Computed values

At the PET-MAD-S 1.6 (machine-learned potential) level, Ag$_{2}$SbS$_{3}$ (Imm2) shows a volume of 24.0 A^3/atom.
At the SevenNet-l3i5+D3(BJ) (machine-learned potential) level, SnGeSe$_{2}$S$_{2}$ (P1) shows a bulk elastic modulus of 13 GPa.
According to r2SCAN, the (101) surface plane of Ru$_{4}$WTi$_{5}$ (P4/mmm) (9.0 Å thick film) has an E$_{surf}$ of 3.04 J/m^2.
According to AM05, W substituting for Co in CsCl-type CoSi (Pm-3m) (1 in 16) (remark: doubtful: it includes the strain energy of another functional's geometry) has a ΔE$_{sub}$ of 1.38 eV.
At the BEEF-vdW level, the (101) surface plane of FeMn$_{2}$B$_{2}$ (P4/mbm) (7.7 Å thick film) (remark: doubtful: it includes the strain energy of another functional's geometry) shows an E$_{surf}$ of 3.15 J/m^2.
According to MS2, In$_{2}$B$_{2}$As$_{3}$Sb (P1) has a reflectance at 589 nm of 38.43 %, a refractive index at 589 nm of 4.054, an optical extinction coefficient at a wavelength of 589 nm of 0.891, a refractive index at 193 nm of 1.281 and an optical extinction coefficient at a wavelength of 193 nm of 2.535.
At the HSE06 level, the (110) surface plane of Ag$_{5}$Pt$_{3}$ (P4/mmm) (9.9 Å thick film) shows a density of states within about 0.2 eV of the Fermi energy of 0.405 states/eV per atom.
At the r2SCAN+rVV10 level, the (10$\bar{1}$1) surface plane of Co$_{6}$V$_{7}$ (R$\bar{3}$m) (8.0 Å thick film) shows a WF of 4.53 eV.